{"compound": "Au2GeSe3", "space_group": "Cmc2_1", "method": "r2SCAN meta-GGA", "remark": "doubtful: it includes the strain energy of another functional's geometry", "relative energy vs. the Cc polymorph [meV/atom]": -31.95}
{"compound": "CO2", "space_group": "P4_2/mnm", "method": "RPA@r2SCAN", "relative energy vs. the Cc polymorph [meV/atom]": 1073}